DFT results

ordered Ta0.5Nb0.5Te4 (P422)
functional: SevenNet-0 (machine-learned potential)
remark: doubtful: the cell and its end members may not have kept one structure
mixing energy relative to NbTe4 and TaTe4 in the P4/mcc structure: -0.842 meV per atom